Calculated properties

Calculations on gaseous TaCl2Br2 (name: dibromodichlorotantalum) with binary-encounter-Bethe (BEB) theory on G0W0 levels//ωB97X-D3(BJ) (remark: not checked against measurements) yield a peak value of the total electron ionisation cross-section Q_ion of 19.9 Å² and an electron energy at the ionization cross section maximum of 64 eV.

Calculations on gaseous Sr(OH) (name: hydroxostrontium) with binary-encounter-Bethe (BEB) theory on G0W0 levels//ωB97X-D3(BJ) (remark: this method missed its lab check) yield a peak value of the total electron ionisation cross-section Q_ion of 7.69 Å².

With binary-encounter-Bethe (BEB) theory on G0W0 levels//ωB97X-D3(BJ), we obtain for gaseous Zr(SiH3)Cl3 (name: trichloro(silyl)zirconium) (remark: not checked against measurements) a peak value of the total electron ionisation cross-section Q_ion of 19.1 Å² and an electron energy at the ionization cross section maximum of 66 eV.

Calculations on gaseous GeCl2(NH2)2 (name: diaminodichlorogermane) with binary-encounter-Bethe (BEB) theory on G0W0 levels//ωB97X-D3(BJ) (remark: this method missed its lab check) yield a peak value of the total electron ionisation cross-section Q_ion of 15.3 Å².

Calculations on gaseous N2F2 (name: difluorodiazene) with binary-encounter-Bethe (BEB) theory on G0W0 levels//ωB97X-D3(BJ) (remark: this method missed its lab check) yield a peak value of the total electron ionisation cross-section Q_ion of 5.40 Å².

Calculations on gaseous BCl2Br (name: bromodichloroborane) with binary-encounter-Bethe (BEB) theory on Hartree-Fock orbitals with an ωB97M-V threshold (remark: this method missed its lab check) yield a peak value of the total electron ionisation cross-section Q_ion of 11.2 Å².

With binary-encounter-Bethe (BEB) theory on Hartree-Fock orbitals with an ωB97M-V threshold, we obtain for gaseous P(CF3)3 (name: tris(trifluoromethyl)phosphine) (remark: this method missed its lab check) a peak value of the total electron ionisation cross-section Q_ion of 14.3 Å².

With binary-encounter-Bethe (BEB) theory on Hartree-Fock orbitals with an ωB97M-V threshold, we obtain for gaseous InH(NMe3) (name: hydrido(trimethylamine)indium) (remark: this method missed its lab check) a peak value of the total electron ionisation cross-section Q_ion of 15.4 Å².